Simulation summary

According to r2SCAN+rVV10, monoclinic AuRhTe<sub>4</sub> [P2/m] has a real part of the dielectric function at 633 nm of 8.6 and an imaginary part of the dielectric function at 633 nm of 26.

At the r²SCAN level, V4W5Mo [P4/mmm] shows a real part of the dielectric function at 633 nm of -0.54 and an imaginary part of the dielectric function at 633 nm of 25.

According to r2SCAN+rVV10, monoclinic Pt<sub>2</sub>RhS<sub>6</sub> [C2/m] has a real part of the dielectric function at 633 nm of 12 and an imaginary part of the dielectric function at 633 nm of 9.0.

At the r2SCAN+rVV10 level, rhombohedral CaIn<sub>4</sub>SnS<sub>8</sub> [R3m] shows a real part of the dielectric function at 633 nm of 7.6 and an imaginary part of the dielectric function at 633 nm of 0.60.

At the r²SCAN level, orthorhombic SrLaAu<sub>4</sub> [Immm] shows a real part of the dielectric function at 633 nm of -5.2 and an imaginary part of the dielectric function at 633 nm of 11.

At the r²SCAN level, monoclinic Ba<sub>2</sub>Pt<sub>6</sub>SiSb [C2/m] shows a real part of the dielectric function at 633 nm of 0.23 and an imaginary part of the dielectric function at 633 nm of 21.

At the r²SCAN level, Y6C2AsS3 [C2/m] shows a real part of the dielectric function at 633 nm of 8.0 and an imaginary part of the dielectric function at 633 nm of 5.7.

According to r²SCAN, cubic TiIrPdCu [F-43m] has a real part of the dielectric function at 633 nm of 2.8 and an imaginary part of the dielectric function at 633 nm of 21.

At the r²SCAN level, rhombohedral NaAmS<sub>2</sub> [R-3m] shows a real part of the dielectric function at 633 nm of 7.4 and an imaginary part of the dielectric function at 633 nm of 0.84.

At the r²SCAN level, orthorhombic MgHfZn<sub>3</sub> [Cmcm] shows a real part of the dielectric function at 633 nm of -3.9 and an imaginary part of the dielectric function at 633 nm of 24.

At the r²SCAN level, tetragonal V<sub>4</sub>Ni<sub>5</sub> [I4/mmm] shows a real part of the dielectric function at 633 nm of 2.3 and an imaginary part of the dielectric function at 633 nm of 40.

According to r²SCAN, Nb9Ni4Ge [I4/mcm] has a real part of the dielectric function at 633 nm of -5.6 and an imaginary part of the dielectric function at 633 nm of 30.

According to r²SCAN, tetragonal MgZr<sub>2</sub>Cu [P4mm] has a real part of the dielectric function at 633 nm of -7.8 and an imaginary part of the dielectric function at 633 nm of 25.

At the r²SCAN level, tetragonal Zr<sub>2</sub>IrAl<sub>8</sub> [P4/mmm] shows a real part of the dielectric function at 633 nm of 1.4 and an imaginary part of the dielectric function at 633 nm of 19.

At the r²SCAN level, tetragonal ErOs<sub>2</sub>Si<sub>2</sub> [I4/mmm] shows a real part of the dielectric function at 633 nm of -0.32 and an imaginary part of the dielectric function at 633 nm of 7.6.

According to r²SCAN, tetragonal LaPd<sub>4</sub>Sb<sub>2</sub> [P4<sub>2</sub>/mnm] has a real part of the dielectric function at 633 nm of -2.3 and an imaginary part of the dielectric function at 633 nm of 15.

At the r²SCAN level, orthorhombic Ba<sub>4</sub>Bi<sub>3</sub>O<sub>11</sub> [Amm2] shows a real part of the dielectric function at 633 nm of 4.2 and an imaginary part of the dielectric function at 633 nm of 2.4.

According to r²SCAN, orthorhombic Ag<sub>4</sub>In<sub>3</sub>Sn [Pmm2] has a real part of the dielectric function at 633 nm of -26 and an imaginary part of the dielectric function at 633 nm of 24.

According to r²SCAN, cubic CaMgAgIn [F-43m] has a real part of the dielectric function at 633 nm of -13 and an imaginary part of the dielectric function at 633 nm of 16.

According to r²SCAN, monoclinic La<sub>2</sub>Ag<sub>7</sub>Al<sub>3</sub> [P2/m] has a real part of the dielectric function at 633 nm of -6.1 and an imaginary part of the dielectric function at 633 nm of 14.

At the r²SCAN level, rhombohedral Sr<sub>3</sub>Pd<sub>7</sub>Si<sub>2</sub> [R-3m] shows a real part of the dielectric function at 633 nm of -3.3 and an imaginary part of the dielectric function at 633 nm of 15.

According to r²SCAN, monoclinic Sr<sub>2</sub>Tc<sub>2</sub>Si<sub>2</sub>C [C2/m] has a real part of the dielectric function at 633 nm of 4.6 and an imaginary part of the dielectric function at 633 nm of 15.

According to r²SCAN, tetragonal ZnInGa<sub>3</sub> [I4mm] has a real part of the dielectric function at 633 nm of -43 and an imaginary part of the dielectric function at 633 nm of 41.

According to r²SCAN, tetragonal copper magnesium tin selenide (Cu<sub>2</sub>MgSnSe<sub>4</sub>) [P-42m] has a real part of the dielectric function at 633 nm of 6.2 and an imaginary part of the dielectric function at 633 nm of 3.7.

At the r²SCAN level, rhombohedral SrMgAg<sub>4</sub>In<sub>2</sub> [R-3m] shows a real part of the dielectric function at 633 nm of -12 and an imaginary part of the dielectric function at 633 nm of 12.

According to r²SCAN, tetragonal CaPdAuGe [P4/nmm] has a real part of the dielectric function at 633 nm of -0.58 and an imaginary part of the dielectric function at 633 nm of 11.

At the r²SCAN level, YNi2Al10 [Cmcm] shows a real part of the dielectric function at 633 nm of -11 and an imaginary part of the dielectric function at 633 nm of 29.

According to r²SCAN, tetragonal ScZr<sub>3</sub>Zn<sub>4</sub> [P4/mmm] has a real part of the dielectric function at 633 nm of 6.3 and an imaginary part of the dielectric function at 633 nm of 24.

At the r²SCAN level, cubic RhZn<sub>7</sub> [Fm-3m] shows a real part of the dielectric function at 633 nm of -4.4 and an imaginary part of the dielectric function at 633 nm of 24.

According to r²SCAN, tetragonal La<sub>2</sub>Rh<sub>4</sub>CuSn<sub>3</sub> [P-4m2] has a real part of the dielectric function at 633 nm of -3.1 and an imaginary part of the dielectric function at 633 nm of 18.

At the r²SCAN level, rhombohedral Au<sub>3</sub>Zn<sub>4</sub> [R-3m] shows a real part of the dielectric function at 633 nm of -21 and an imaginary part of the dielectric function at 633 nm of 12.

At the r²SCAN level, cubic HfZrMnIr [F-43m] shows a real part of the dielectric function at 633 nm of 12 and an imaginary part of the dielectric function at 633 nm of 21.